First-principles data

crystal	symmetry	method	bulk modulus [GPa]
PdPtNi2Te8	C2/m	rVV10	54
AlBN2	Pmc21	PBEsol	267
ZrNi2B2	I4/mmm	SevenNet-l3i5 (machine-learned potential)	214
MgLaAuGa	F-43m	PBEsol	71
WRuAg2	Amm2	PET-OMat-S (machine-learned potential)	127
RbBa2SbO	P4/mmm	MACE-MPA-0 (machine-learned potential)	38
CoAsS4	C2/m	rVV10	48
Cr2Ni5Pt	I4/mmm	MACE-MPA-0 (machine-learned potential)	192